Simulation summary

At the hybrid DFT (HSE06) level, TaTlBa2O6 in Fm-3m (+1.6% uniaxial strain along [001]) shows a density of 8.394 g/cm³, a mean distance to the nearest neighbour of 2.200 Å, a shortest distance from O to its first shell of neighbours of 1.977 Å, a longest distance from O to its first shell of neighbours of 2.280 Å and a mean transverse strain of -0.468 %.
At the hybrid DFT (HSE06) level, V5Si in Cmmm (at 4.5 GPa) shows a lowest optical phonon at the zone centre (negative if imaginary) of 157.7 cm⁻¹.
At the MS0 level, Pt2GeSi in Pmn21 shows a density of states within about 0.4 eV of the Fermi level of 0.243 states/eV per atom.
At the DFT (r2SCAN) level, HfCu2BaS4 in I222 shows a density of 4.927 g/cm³, a mean distance to the nearest neighbour of 2.347 Å, a lattice constant a of 6.150 Å, a lattice constant b of 7.517 Å, a lattice constant c of 8.328 Å and a mean distance from the S site to its 2 nearest neighbours of 2.292 Å.
At the HSE06+D3(BJ) level, Bi3S3O2 in I4/mmm (-1.5% uniaxial strain along [100]) shows a calculated band gap of 0.6 eV.
At the HSEsol level, GaPt2Zr in P63/mmc shows a density of states within about 0.2 eV of the Fermi level of 0.366 states/eV per atom.
At the mBEEF level, Sc2Se3 in P-3m1 (on the lattice of Sc2S3) shows a calculated band gap of 1.0 eV. When unstrained Sc2Se3 (Fddd) is measured, the band gap is 2.13 eV.
According to r2SCAN+SOC, Al4NiRhRu2 in Pmm2 has a density of states within about 0.2 eV of the Fermi level of 0.210 states/eV per atom.
According to DFT (r2SCAN), SnPb2Se3 in Immm (on the lattice of Pb2SnS3) has a mean distance to the nearest neighbour of 2.937 Å and a mean distance from the Se site to its 6 nearest neighbours of 2.962 Å.
At the DFT-PBEsol level, K2S in Fm-3m (+2% uniaxial strain along [111]) shows a lattice constant a of 7.364 Å, a density of 1.835 g/cm³, a mean distance to the nearest neighbour of 3.176 Å, a shortest distance from S to its first shell of neighbours of 3.176 Å, a longest distance from S to its first shell of neighbours of 3.227 Å and a mean transverse strain of -0.597 %. When unstrained K2S (Fm-3m) is measured, the density is 1.74 g/cm³. When unstrained K2S (cubic, Fm-3m) is measured, a = 7.406 Å.
At the DFT (r2SCAN) level, Zn2AuAgZr2 in P-6m2 (at 7.5 GPa) shows a volume of 17 Å³/atom.
At the DFT (LDA) level, Al4P3As in I-42m (+1.2% uniaxial strain along [001]) shows a volume of 21 Å³/atom.
At the hybrid DFT (HSE06) level, Sn3La2SiSb2 in Fmmm shows a highest zone-centre vibration of the computed cell of 154.7 cm⁻¹.
At the ωB97X level, TaLaBa2O6 in R-3 shows a calculated band gap of 10.3 eV.
At the DFT-PBEsol level, RhIrBaC2 in I-4m2 shows a volume of 16 Å³/atom.
According to DFT-PBEsol, Pb2HfGeO8 in Pmmm (remark: without LO-TO splitting) has a highest zone-center phonon of 758 cm-1.
According to DFT (r2SCAN), GaAl3Ba2O8 in P1 has a volume of 15 Å³/atom.
At the DFT (r2SCAN) level, InCu5 in C2/m (-1.5% biaxial strain in the (001) plane) shows a lowest optical phonon at the zone centre (negative if imaginary) of 69.35 cm⁻¹.
According to DFT-PBEsol, TlBa2RbI6 in R3 has an elastic constant C33 of 12.21 GPa, an elastic constant C44 of 3.39 GPa, a Poisson's ratio (Hill average) of 0.402, a longitudinal speed of sound in a polycrystal of 1.943 km/s, a transverse speed of sound in a polycrystal of 0.787 km/s and an elastic Debye temperature of 71.50 K.
At the DFT (r2SCAN) level, SrGaB2O6 in R-3 (+0.5% biaxial strain in the (0001) plane) shows a strain normal to the (0001) plane of -0.724 %.
According to RPA@r2SCAN, CaBaS2 in R-3m has a formation energy of -2.5 eV/atom.
At the optB86b-vdW level, In6ZrHf3Mg2 in I4mm shows a calculated band gap of 0.0 eV.
According to DFT (r2SCAN), Au2Pt4CdMg5 in I4/mmm (at 10 GPa) has a volume of 15 Å³/atom.
According to hybrid DFT (HSE06), Au2Pt3 in R-3m has a bulk modulus of 217 GPa.
According to DFT (r2SCAN), AlZn2AgO4 in I-42m has a hole mass (harmonic mean over directions) of 2.218 m_e.
According to SevenNet-0 (machine-learned potential), Mo2InKO8 in P-3m1 has an elastic constant C44 of 9.73 GPa, a Poisson's ratio (Hill average) of 0.315, a longitudinal speed of sound in a polycrystal of 3.535 km/s, a transverse speed of sound in a polycrystal of 1.836 km/s and an elastic Debye temperature of 228.6 K.
According to SOGGA, Hf3Sn2S5Se5 in P3m1 (remark: doubtful: the gap is so narrow that the bands may be inverted) has an electron effective mass of 0.40 m_e.
At the PET-MAD-S 1.6 (machine-learned potential) level, CdCaBaAs2 in Cmc21 shows a lowest optical phonon at the zone centre (negative if imaginary) of 57.45 cm⁻¹, a mean lattice thermal conductivity at 300 K of 1.739 W/(m K) and a mean lattice thermal conductivity at 300 K with a single isotope of each element of 1.747 W/(m K).
At the SevenNet-0 (machine-learned potential) level, Hg6CdS7 in R3m shows a lowest optical phonon at the zone centre (negative if imaginary) of 11.34 cm⁻¹.
According to WC, Cd2Si2PSb3 in C2 has a calculated band gap of 0.4 eV.
According to r2SCAN+D3(BJ)-ATM, Pt3S8 in R-3 has a density of states within about 0.4 eV of the Fermi level of 0.454 states/eV per atom.
At the r2SCAN+D3(BJ) level, CaH2S2 in P-3m1 shows a lattice constant a of 4.340 Å, a lattice constant c of 5.799 Å, a density of 1.865 g/cm³ and a mean distance to the nearest neighbour of 1.640 Å.